{"formula": "Br5IRb2U", "sg": "Cm, No. 8", "xc": "r2SCAN+U", "centre of gravity of the occupied I 5p states with respect to the top of the valence band [eV]": -1.14, "number of electrons in occupied 4p states per Br atom": 5.4, "centre of gravity of the occupied Br 4p states with respect to the top of the valence band [eV]": -1.94}
{"formula": "BaGeSe3", "sg": "P2_1/c, No. 14", "xc": "r2SCAN+rVV10", "centre of gravity of the occupied Se 4p states with respect to the top of the valence band [eV]": -1.81}